compound & space group & system & theory & remark & result \\
\hline
Ti$_6$Ni$_7$ & R$\bar{3}$m, #166 & (10$\bar{1}$1) facet, 12.1-Å-thick slab & PBEsol & - & density of states within about 0.2 eV of the Fermi level 1.317 states/eV per atom \\
ordered Mg$_{0.25}$Zn$_{0.75}$Te & - & (11$\bar{2}$0) slab, roughly 11 Å in thickness, outermost Te sites occupied by Se & optB88-vdW & - & ionization potential 5.5 eV \\
Nb$_8$Rh & I4/mmm, #139 & (110) facet, 13.7-Å-thick slab & PBEsol & - & work function 4.6 eV \\
W$_4$Pt$_5$Cu & P4/mmm, #123 & - & MACE-MPA-0 (machine-learned potential) & - & elastic constant C44 142.9 GPa; Poisson's ratio (Hill average) 0.294; longitudinal speed of sound in a polycrystal 4.734 km/s; transverse speed of sound in a polycrystal 2.557 km/s; elastic Debye temperature 342.6 K \\
cubic Laves phase NbCr$_2$ & - & Zr$_\text{Nb}$, substitution level 1/8 & r2SCAN & - & lattice constant a 6.937 Å; mean distance from the doped site to its 16 nearest neighbours 2.923 Å; change in volume per atom 1.032 % \\
Mo$_4$BSi & P4/mcc, #124 & (101) facet, 9.2-Å-thick slab & r2SCAN & - & surface energy 2.7 J/m² \\
body-centered cubic Na & - & - & HSE06 & - & density of states within about 0.4 eV of the Fermi level 0.441 states/eV per atom \\
Mg$_2$Ga$_2$S$_2$Se$_3$ & P$\bar{3}$m1, #164 & free-standing 2D crystal, 1L & HISS & - & calculated band gap 2.3 eV \\
Ti2PdS6 & P-1 & - & r2SCAN+D3(BJ) & - & calculated smallest direct gap 0.639 eV \\
La$_4$PdPt$_7$Ag$_2$Ga$_6$ & I$\bar{4}$2m, #121 & - & PET-OMat-S (machine-learned potential) & - & shear modulus (Hill average) 21.43 GPa; Young's modulus (Hill average) 60.17 GPa; highest zone-centre vibration of the computed cell 238.0 cm⁻¹; energy of mixing from La2Pd4AgGa3 and La2Pt4AgGa3 in the P-4m2 structure -6.292 meV/atom; Poisson's ratio (Hill average) 0.404; longitudinal speed of sound in a polycrystal 3.484 km/s \\
InTeS$_2$ & R$\bar{3}$m, #166 & (11$\bar{2}$0) facet, 7.5-Å-thick slab & PBEsol & doubtful: the k-mesh, or the interpolation on it, may be too coarse & density of states within about 0.2 eV of the Fermi level 0.222 states/eV per atom \\
Ag$_2$Al$_2$S$_3$Se & C2, #5 & Cd$_\text{Ag}$, substitution level 1/8 & rVV10 & - & calculated widest gap near the Fermi level 1.351 eV; calculated gap between filled and empty levels 0.000 eV \\
Co3NiCu3 & R3m & - & PBEsol & - & volume 11 Å³ per atom \\
HfSn$_2$Pt$_2$S$_{10}$ & P3m1, #156 & Ga$_\text{Sn}$ (site 1 of 2), substitution level 1/6 & rVV10 & - & calculated widest gap near the Fermi level 0.386 eV; calculated gap between filled and empty levels 0.000 eV \\
Bi$_4$Sb$_2$SeTe$_8$ & - & neutral Se$_\text{Sb}$ in a sheet, simulation box of 30 atoms & r2SCAN+D3(BJ)-ATM & doubtful & work function 5.1 eV \\
Ti$_3$Co$_2$Au$_3$ & P$\bar{6}$2m, #189 & (10$\bar{1}$0) facet, 17.6-Å-thick slab & vdW-DF3-opt2 & - & density of states within about 0.2 eV of the Fermi level 0.907 states/eV per atom \\